Simulation summary

Crystal & Space group & Theory & States at Fermi level with spin-orbit coupling [per eV per atom] \\
\hline
CrPt9Sn2 & P4/mmm & DFT (r2SCAN) & 0.84 \\